Calculations on Pt2Ni2CuRu3 [Fmmm, No. 69] ((001) biaxial strain, ε = -2%) with PBEsol yield a longest Ru bond length in the first coordination shell of 2.667 Å and a lattice strain Δd/d_0 of the (001) planes of 2.430 %.
Calculations on Sc2FeRuIn2 [Amm2] with HSE06 yield a longest Ru bond length in the first coordination shell of 2.805 Å.
Calculations on RuPtO4 [Cmmm, No. 65] ((001) biaxial strain, ε = -2.4%) with r2SCAN yield a longest Ru bond length in the first coordination shell of 1.976 Å and a lattice strain Δd/d_0 of the (001) planes of 1.742 %.
With r2SCAN, we obtain for Sr2Ru4Si3Ge [Amm2, No. 38] a longest Ru bond length in the first coordination shell of 2.443 Å.
With r2SCAN, we obtain for Ru2AgCu3 [Amm2, No. 38] (at p = 1.5 GPa) a longest Ru bond length in the first coordination shell of 2.863 Å and a volumetric change of -0.798 %.
With r2SCAN, we obtain for Ta2NbWRu2 [Cmmm, No. 65] (-3% strain applied along the [001] axis) a longest Ru bond length in the first coordination shell of 3.250 Å and an average transverse strain of 0.983 %.
With r2SCAN, we obtain for RuGa2 [Fddd, No. 70] a longest Ru bond length in the first coordination shell of 2.741 Å.
With r2SCAN, we obtain for Mo2WRu3Ni6 [C2/m, No. 12] ((001) biaxial strain, ε = -1.2%) a longest Ru bond length in the first coordination shell of 2.624 Å and a lattice strain Δd/d_0 of the (001) planes of 0.822 %.
With r2SCAN, we obtain for Sr2Ni2Ru2Si3Ge [C2] (+0.75% biaxial strain in the (001) plane) a longest Ru bond length in the first coordination shell of 2.420 Å and a lattice strain Δd/d_0 of the (001) planes of -0.325 %.